Simulation summary

Compound	Case	Functional	Remark	Mean number of cations bound to N	Average length of the bonds formed by nitrogen [Å]	Average Bader charge of N [e]	Minimum N–N separation [Å]	min. V_O–N spacing [Å]	avg. bond-vector change (far from dopants) [Å]
a free-standing (001) film of 6 cation layers cut from monoclinic (P21/c) Hf0.5Zr0.5O2	Hf and Zr in alternate planes, 2×1 cell, bare, doped with 2 N for O and 1 O vacancy per 53 Å² cell, dopants in the outermost cation layer at the face with the lower vacuum level before doping	r²SCAN+rVV10	not checked against measurements	4	2.125	-1.62	4.95	3.99	0.01